With PBEsol, we obtain for the (100) face of Ga3Nb (I4/mmm, #139) (5.7 Å film) a work function of 4.48 eV.

With PBE, we obtain for the (010) face of MoW2NbSi8 (Cmmm, #65) (11.9 Å film) a work function of 4.48 eV.

With PBEsol, we obtain for the (010) face of VTiSi4 (Amm2, #38) (7.0 Å film) a work function of 4.35 eV.

Calculations on the (100) face of Ru2LuSi2 (I4/mmm, #139) (8.3 Å film) with PBEsol yield a work function of 4.55 eV.

Calculations on the (001) surface of Ag2CuAl2 (Immm) (6.8 Å film) with AM05 yield a work function of 4.11 eV.

Calculations on the (110) face of CdAg2Li (Fm-3m, #225) (4.6 Å film) with PBE+D3(BJ) yield a work function of 3.65 eV.

With optB88-vdW, we obtain for the (111) face of delta-TiH2 (12.8 Å film) a work function of 4.39 eV.

With PBE, we obtain for the (100) face of TiNbO4 (Cmmm, #65) (6.7 Å film) a work function of 4.65 eV.

Calculations on a two-dimensional (2D) nanosheet of 1T-PtSe2 (4 layers) with PBE+D3(BJ) yield a work function of 4.75 eV.

Calculations on the (10-10) face of NiAs-type BiNi (14.2 Å film) with r²SCAN yield a work function of 4.24 eV.

With PBE, we obtain for the (110) face of rock-salt SnTe (Fm-3m, #225) (6.8 Å film) a work function of 4.41 eV. Experimentally, SnTe (cubic, Fm-3m) has a work function of 5.4 eV (298 K).

Calculations on a (001)-cut slab of Mo (about 11 Å thick, with Ta for the outermost Mo) with PBEsol yield a work function of 4.14 eV.

Calculations on the (110) face of CoMnTaSc (P4mm, #99) (4.3 Å film) with PBE (remark: doubtful) yield a work function of 3.68 eV.

Calculations on the (100) face of NiRhAs (P4/nmm, #129) (3.6 Å film) with PBEsol yield a work function of 4.88 eV.

Calculations on the (110) surface of TaTiAl8 (P2/m) (5.1 Å film) with r²SCAN yield a work function of 4.36 eV.

Calculations on a (110)-cut slab of Al2CuIr (about 8 Å thick) with PBE yield a work function of 4.77 eV.

Calculations on the (110) surface of L10 NiFe (P4/mmm) (7.0 Å film) with PBEsol yield a work function of 4.73 eV.

With PBE, we obtain for the (110) face of ordered TiGa0.5Al0.5 (Pmmm, #47) (6.9 Å film) a work function of 4.29 eV.

Calculations on the (11-20) face of PbSi9 (R3m, #160) (4.0 Å film) with LDA yield a work function of 4.44 eV.

Calculations on a (11-20)-cut slab of Bi (about 12 Å thick, with In for the outermost Bi) with PBE yield a work function of 3.72 eV.

With PBEsol, we obtain for the (001) face of CrB (Cmcm, #63) (7.2 Å film) (remark: doubtful) a work function of 4.72 eV. As measured, CrB (Cmcm) has a work function of 3.03 eV (298 K).

With PBEsol, we obtain for the (100) face of orthorhombic PtSi (Pnma, #62) (5.6 Å film) a work function of 5.20 eV. As measured, PtSi (Pnma) has a work function of 5.4 eV (300 K).

Calculations on the (100) face of orthorhombic NiGe (5.3 Å film) with PBEsol yield a work function of 4.52 eV.

Calculations on a two-dimensional (2D) nanosheet of VTiS4 (P2/m, #10) (1 layer) with LDA yield a work function of 5.85 eV.